First-principles data

The band of the symmetric O-H stretch of hydrogen-bonded OH2 bonded to La (one mode per cell) at the reacting site before the step La-O-H* + HfCl4 → La-O-HfCl3* + HCl (earlier: LaCp3 binds at O-H and loses Cp as CpH, then H2O replaces the grafted group's Cp with OH, releasing CpH (twice)) on (101) surface of α-cristobalite SiO2 with 4.9 Q³ silanols/nm² (supercell cross-section 1.6 nm²) was studied in DFT (PBEsol) (remark: other bonds also changed, which the equation doesn't show), where its bond length averaged over the stretching bonds equals 0.987 Å.